Q: What does r²SCAN+rVV10 give for Ba2PtSb2 in C2/m, no. 12?
A: The 44 component of the elastic stiffness tensor in Voigt notation is 26.1 GPa, the 55 component of the elastic stiffness tensor in Voigt notation is 27.1 GPa, the 66 component of the elastic stiffness tensor in Voigt notation is 16.5 GPa, the 15 component of the elastic stiffness tensor in Voigt notation is -4.8 GPa, the 25 component of the elastic stiffness tensor in Voigt notation is -1.8 GPa and the 35 component of the elastic stiffness tensor in Voigt notation is -4.0 GPa.